According to G0W0 with the Wannier-Mott model (from r²SCAN), carborundum (I4cm) (remark: with the binding by the Wannier-Mott model) has a G0W0-BSE energy of the first direct exciton of 3.94 eV.